Crystal & Symmetry & System & Theory & Remark & Result \\
\hline
Co5Pt3Pd2 & P2/m & spins ferromagnetic & DFT-PBE & - & density of states within about 0.4 eV of the Fermi level 1.171 states/eV per atom; spin polarisation near the Fermi level -62.76 %; largest spin moment on one atom 1.866 μB \\
copper(II) oxide (CuO) & - & nanosheet, on the lattice of SnO & DFT-PBE & - & density of states within about 0.4 eV of the Fermi level 0.461 states/eV per atom \\
LaRh3 & #166 & at 6 GPa & DFT-PBE & - & density of states within about 0.4 eV of the Fermi level 0.903 states/eV per atom \\
Ag3Bi2AsSe6 & #164 & - & DFT-PBE & doubtful & density of states within about 0.4 eV of the Fermi level 0.097 states/eV per atom \\
Li2Pd3SO8 & #166 & - & DFT (LDA) & - & density of states within about 0.4 eV of the Fermi level 0.437 states/eV per atom \\
Pa3Sb4 & #220 & +1% uniaxial strain along [110] & DFT-r2SCAN & - & density of states within about 0.4 eV of the Fermi level 2.254 states/eV per atom; energy relative to the unstrained cell 0.970 meV/atom; uniaxial stress, positive in tension 1.073 GPa \\
Si2CGe & P3m1 & +3% shear strain between [11-20] and [1-100] & GFN1-xTB (tight binding) & - & density of states within about 0.4 eV of the Fermi level 0.114 states/eV per atom; energy relative to the unstrained cell 2.727 meV/atom; shear stress 1.786 GPa \\
Lu2ScIn9 & P-3m1 & -2.4% biaxial strain in the (11-20) plane & DFT-PBE & - & density of states within about 0.4 eV of the Fermi level 0.437 states/eV per atom; mean in-plane stress, positive in tension -2.182 GPa \\
TaNb2V3N6 & #6 & -1% uniaxial strain along [010] & DFT-PBE & - & density of states within about 0.4 eV of the Fermi level 0.170 states/eV per atom \\
NbWMo2S8 & Pmm2 & at 3 GPa & PBE+D3(BJ) & doubtful & density of states within about 0.4 eV of the Fermi level 0.238 states/eV per atom \\
Hf2Pt3Se10 & #164 & on the lattice of Ti2Pt3Se10 & DFT-r2SCAN & - & density of states within about 0.4 eV of the Fermi level 0.146 states/eV per atom \\
SnGe2Sb2Te6 & R3m & - & r2SCAN+rVV10 & - & density of states within about 0.4 eV of the Fermi level 0.225 states/eV per atom \\
Ta2W3VC6 & Cm & -1% biaxial strain in the (010) plane & DFT-r2SCAN & - & density of states within about 0.4 eV of the Fermi level 0.499 states/eV per atom; energy relative to the unstrained cell 5.266 meV/atom; mean in-plane stress, positive in tension -7.818 GPa \\
Fe6CoNi5 & #123 & - & DFT-PBEsol & - & density of states within about 0.4 eV of the Fermi level 0.839 states/eV per atom; largest spin moment on one atom 2.620 μB \\
W3TiS6Se2 & #44 & - & rev-vdW-DF2 & - & density of states within about 0.4 eV of the Fermi level 0.309 states/eV per atom \\
HfZr5N6 & #10 & -1.2% biaxial strain in the (001) plane & DFT-PBEsol & - & density of states within about 0.4 eV of the Fermi level 0.306 states/eV per atom; energy relative to the unstrained cell 5.324 meV/atom; mean in-plane stress, positive in tension -6.064 GPa \\
TaWO4 & I41md & - & DFT-r2SCAN & - & density of states within about 0.4 eV of the Fermi level 0.300 states/eV per atom \\
VSn3S8 & #10 & -2.4% uniaxial strain along [010] & DFT-r2SCAN & - & density of states within about 0.4 eV of the Fermi level 0.253 states/eV per atom; spin polarisation near the Fermi level 65.20 %; largest spin moment on one atom 1.113 μB \\
Cr2WMoN4 & #156 & +1.6% biaxial strain in the (0001) plane & MS2 & - & density of states within about 0.4 eV of the Fermi level 0.625 states/eV per atom \\
Zr2Ni2ZnGe & #38 & +2% uniaxial strain along [010], other dimensions held & DFT-PBE & - & density of states within about 0.4 eV of the Fermi level 0.984 states/eV per atom; spin polarisation near the Fermi level 8.69 %; largest spin moment on one atom 0.351 μB; energy relative to the unstrained cell 3.962 meV/atom; uniaxial stress, positive in tension 4.122 GPa \\
Fe2PCl & #99 & - & DFT-PBE & doubtful & density of states within about 0.4 eV of the Fermi level 0.774 states/eV per atom \\
C14 HfOs2 & - & - & DFT-r2SCAN & - & density of states within about 0.4 eV of the Fermi level 0.826 states/eV per atom \\
Co3NiSi8 & #65 & +1.6% biaxial strain in the (001) plane & LAK & - & density of states within about 0.4 eV of the Fermi level 0.248 states/eV per atom \\
WMo2VS8 & #25 & - & DFT (LDA) & - & density of states within about 0.4 eV of the Fermi level 0.230 states/eV per atom \\